Calculated properties

r2SCAN+U predicts that TiFeBi2O6 (space group No. 6) has an absolute value of the spin moment μS at the Fe site (SOC included) of 3.27 μ_B.

DFT-r2SCAN predicts that ordered Hf0.5Zr0.5Ir (space group No. 63) has an electronic density of states N(EF) with SO coupling of 0.33 per eV per atom and a spin-orbit-corrected cohesive energy E_coh of 7.07 eV per atom.

DFT-r2SCAN predicts that Ga5Ag3Ba2 (space group No. 72) has a NN Ga–Ga separation of 2.61 Å, a shortest Ag–Ga bond length of 2.68 Å and a shortest Ba–Ga bond length of 3.47 Å.

r2SCAN+U gives TiRhMnO6 (space group No. 163) a Mn 3d PDOS at EF (states/eV/Mn atom) of 0.033, a Rh 4d PDOS at EF (states/eV/Rh atom) of 0.58, a Ti 3d PDOS at EF (states/eV/Ti atom) of 0.031 and an O 2p PDOS at EF (states/eV/O atom) of 0.12.

DFT-r2SCAN gives IrZr (space group No. 63) an average imaginary part of the interband relative permittivity (800–2500 nm) of 30.

DFT-r2SCAN predicts that RuLiNaF6 (space group No. 15) has a shortest Ru–F bond length of 1.90 Å, a shortest Li–F bond length of 1.99 Å and a shortest Na–F bond length of 2.28 Å.

r2SCAN+rVV10 predicts that AuBa3O (space group No. 12) has a Ba 5d PDOS at EF (states/eV/Ba atom) of 0.78, an Au 5d PDOS at EF (states/eV/Au atom) of 0.026 and an O 2p PDOS at EF (states/eV/O atom) of 0.080.

DFT-r2SCAN gives ordered Mg0.5Zn0.5Pd7 (space group No. 123) a shortest Pd–Zn bond length of 2.73 Å, a shortest Mg–Pd bond length of 2.74 Å and a NN Pd–Pd separation of 2.74 Å.

DFT-r2SCAN gives SnTi2Hf (space group No. 123) an electronic density of states N(EF) with SO coupling of 0.94 per eV per atom.

DFT-r2SCAN predicts that Y2Pd4Zn5 (space group Fmmm) has a C_abs/V of a small sphere in water (400–700 nm) of 23 μm²/μm³ and a C_abs/V of a small sphere in water (700–1350 nm) of 5.2 μm²/μm³.

DFT-r2SCAN gives Pd9PtGa2 (space group P4/mmm) an unscreened Drude plasma energy of 3.68 eV, a smallest principal Drude plasma energy ħω_p of 3.16 eV, a localised surface plasmon Q factor (−ε1/ε2) for 633 nm light of 0.63, a percentage of solar radiation absorbed by an opaque slab of 31 %, a visible light transmittance of a 10 nm film of 23 % and a spectral extent of optical hyperbolicity of 0.00 eV.

DFT-r2SCAN gives Au2Sr3Ge4 (space group No. 12) a volume of 25.4 A^3/atom.